First-principles data

1. ordered HfSe0.75S1.25 (Cm), Cm order with 50% unlike pairs: r²SCAN+rVV10+SOC (remark: doubtful: it includes the strain energy of another functional's geometry) energy relative to the Cm order with 58% unlike pairs -0.709 meV/atom